Calculated properties

Q: What does r²SCAN give for interstitial P in VSi2 (P6222) (under 1 bar of P2, if no compound forms) (remark: not checked against measurements)?
A: The log10 of the equilibrium concentration of dissolved P in atoms per host atom at 100 °C is -47.5, the log10 of the equilibrium concentration of dissolved P in atoms per host atom at 400 °C is -28.8 and the log10 of the equilibrium concentration of dissolved P in atoms per host atom at 800 °C is -20.1.

Task: estimate the r2SCAN+rVV10 on rescaled r2SCAN geometries result for interstitial P in TiAl3 (I4/mmm) (under 1 bar each of PH3 and H2, if no compound forms) (remark: not checked against measurements).
Answer: log10 of the equilibrium concentration of dissolved P in atoms per host atom at 100 °C -15.7, log10 of the equilibrium concentration of dissolved P in atoms per host atom at 400 °C -8.5 and log10 of the equilibrium concentration of dissolved P in atoms per host atom at 800 °C -5.0

Task: estimate the PBEsol on rescaled r2SCAN geometries result for P at an interstitial site (P_i) in RhSi (Pnma) (P on the Si site with the host atom pushed off it, p(P2) = 1 bar, assuming no compound formation) (remark: not checked against measurements; the lowest interstitial has a host atom off its site, which may take a high barrier to reach; in the undisturbed crystal it would dissolve less, bind to vacancies more strongly and perhaps move faster).
Answer: log10 of the equilibrium concentration of dissolved P in atoms per host atom at 100 °C -25.8, log10 of the equilibrium concentration of dissolved P in atoms per host atom at 400 °C -16.3 and log10 of the equilibrium concentration of dissolved P in atoms per host atom at 800 °C -11.8